Simulation summary

- Na2TeO4 (I-42m): r2SCAN meta-GGA mean electron mass 0.64 m_e